DFT results

DD-PBE0 on HSE06 geometries run on diamond cubic Si (Fd-3m), B at an interstitial site (B_{i}), charge 0, spin 1/2, about Cs symmetry, nucleus: Si with 1 B at 2.02 Å and 3 Si at 2.35 to 2.38 Å, 2.02 Å from the atom with the most spin (remark: this charge is never the stable one; the isotropic part lacks core polarization) finished: isotropic HFCC of ²⁹Si = -23.5 MHz, anisotropic part b of the silicon-29 hyperfine interaction (where A∥ = a + 2b) = -0.71 MHz